Calculations on MgCdZn5Se7 in R3m, rhombohedral with PBEsol yield a reciprocal of the direction-averaged inverse hole effective mass of 0.356 m₀.

Calculations on Cd2Hg3Te5 in I-4m2, tetragonal with HLE16 yield a reciprocal of the direction-averaged inverse hole effective mass of 0.120 m₀.